DFT results

Formula  Symmetry  Method  Remark  Energy relative to the composition-weighted average of PbO and BaO in their P4/nmm forms [meV atom⁻¹]
Ba5Pb3O8  I4mm, tetragonal  PBEsol+D3  doubtful: it includes the strain energy of another functional's geometry  -40.01